Task: estimate the r2SCAN result for the Ag-Zn-Sn compound Ag4Zn2Sn in I4/mmm.
Answer: cell volume per atom 18 Å3/atom

Task: estimate the r2SCAN result for the La-Ni-Al compound LaNi2Al in Pmmn.
Answer: interband contribution to ε2 at 0.5 eV 60, interband contribution to ε2 at 0.75 eV 47, interband contribution to ε2 at 1 eV 44, interband contribution to ε2 at 1.25 eV 41, interband contribution to ε2 at 1.5 eV 23 and interband contribution to ε2 at 2 eV 16

Q: What does r2SCAN give for LaPdCuSn2 in P21/m?
A: The density is 8.20 g/cc.

Task: estimate the HSE06 result for PuI2Cl in Immm.
Answer: theoretical electronic band gap 2.5 eV

Q: What does r2SCAN give for Li2YSbS4 in Imma?
A: The nearest-neighbour bond length d(Li–S) is 2.72 Å, the nearest-neighbour bond length d(Y–S) is 2.73 Å and the nearest-neighbour bond length d(Sb–S) is 2.74 Å.

Task: estimate the r2SCAN result for chromium rhodium arsenide (Cr5Rh6As) in Immm.
Answer: volume dependence of the magnetic moment, ∂ln m/∂ln V 1.07 and bulk modulus of elasticity 193 GPa

Q: What does r2SCAN+U give for barium iron chromium oxide (BaFeCr2O8) in C2/m?
A: The nearest-neighbour bond length d(Cr–O) is 1.61 Å, the nearest-neighbour bond length d(Fe–O) is 2.02 Å and the nearest-neighbour bond length d(Ba–O) is 2.72 Å.

Q: What does r2SCAN give for gold chromium sulfide (AuCr2S4) in Fd-3m?
A: The volume-normalised absorption cross-section of a small spherical particle in water over 400–700 nm is 11 μm²/μm³ and the volume-normalised absorption cross-section of a small spherical particle in water over 700–1350 nm is 7.1 μm²/μm³.

Q: What does r2SCAN+rVV10 give for CrSI in Pmmn?
A: The abs(m_spin) on Cr (SOC) is 2.80 μ_B and the total ms (with SOC) is 3.00 μB per formula unit.

Task: estimate the r2SCAN result for Ti2MnPdPt2Al2 in P-4m2.
Answer: cell volume per atom 15 Å3/atom

Q: What does r2SCAN give for CaCuGe2O6 in C2/c?
A: The hull distance is 71 meV/atom, the crystal binding energy relative to isolated atoms is 4.99 eV per atom and the density is 4.35 g/cc.

Task: estimate the r2SCAN result for Cs3NaSi4 in Cmcm.
Answer: electron effective mass along [100] 0.43 m_e, effective mass of electrons along the crystallographic b axis 0.44 m_e and electron m* (∥ c) 0.53 m_e

Task: estimate the r2SCAN + spin-orbit coupling result for TlSrO2Br in P21/m.
Answer: SOC-corrected r2SCAN band gap 2.32 eV

Q: What does r2SCAN give for the Hf-Pt-Bi compound Hf3Pt4Bi4 in I-42m?
A: The mh* (ab plane) is 0.29 m_e and the effective mass of holes in the c direction is 25 m_e.

Task: estimate the r2SCAN result for La4As2O4S5 in P1.
Answer: 4p-projected electron count per As site in the occupied bands 2.3, centre of gravity of the occupied As 4p states with respect to the top of the valence band -3.73 eV, 2p-projected electron count per O site in the occupied bands 4.7, centre of gravity of the occupied O 2p states with respect to the top of the valence band -2.70 eV, 3p-projected electron count per S site in the occupied bands 4.5 and centre of gravity of the occupied S 3p states with respect to the top of the valence band -2.37 eV

Task: estimate the r2SCAN+U result for lutetium nickel titanium oxide (Lu2NiTiO6) in R-3.
Answer: ΔHf -3.1 eV per atom